Simulation summary

RuVO2F6(1 0 0) surface [C2, #5] by HSE06, as a correction to r²SCAN+rVV10 => ionisation energy by HSE06 9.77 eV, electron affinity by HSE06 at the most stable face 7.57 eV
Ag2CdSnSe4 [Pm, #6] by r²SCAN+rVV10 => formation energy -0.33 eV/atom; vs expt.: Ag2CdSnSe4 (orthorhombic, Cmc21): formation enthalpy -300.8 kJ/mol (298 K, EMF)
ScTaAl2(1 1 0) surface [P4/mmm, #123] by r²SCAN => work function 3.77 eV
Gd8V7O24 [P-1, #2] by r²SCAN (remark: the magnetic order is undecided) => net magnetic moment 1.21 μB/atom